Computed values

Q: What does r²SCAN give for CoMnP<sub>2</sub>O<sub>8</sub> (No. 11)?
A: The net magnetic moment μ is 0.0 μB/atom.

Task: estimate the PBE result for a sheet of W<sub>3</sub>MoS<sub>7</sub>Te (+2.4% biaxial strain in its plane).
Answer: computed min. direct gap 1.377 eV

Task: estimate the PBEsol result for In3P2As (I-4m2) (-1.6% biaxial strain in the (100) plane) (remark: doubtful: the gap is so narrow that the bands may be inverted).
Answer: average electron effective mass 0.03 mₑ

Task: estimate the LDA result for TiSiC2 (P3m1) (-2.4% uniaxial strain along [11-20]).
Answer: average electron effective mass 1.00 mₑ

Task: estimate the HSE03 result for PVO<sub>4</sub> (No. 65).
Answer: net magnetic moment μ 0.0 μB/atom

Task: estimate the optB88-vdW result for HfW<sub>2</sub>VO<sub>8</sub> (No. 115) (remark: doubtful: it includes the strain energy of another functional's geometry).
Answer: formation energy per atom -2.7 eV per atom

Task: estimate the PET-OMat-S (machine-learned potential) result for TiWO5 (Pmc21).
Answer: Hill shear modulus 11.37 GPa, E<sub>VRH</sub> 28.71 GPa, ν<sub>H</sub> 0.263, polycrystalline longitudinal elastic wave velocity v<sub>l</sub> 2.832 km/s, speed of sound (shear waves, polycrystal) 1.607 km/s and Θ<sub>D</sub> (elastic) 207.7 K

Q: What does PBEsol give for In2GaAlO6 (P-6m2) (+2.4% uniaxial strain along [0001])?
A: The average transverse strain is -0.688 %.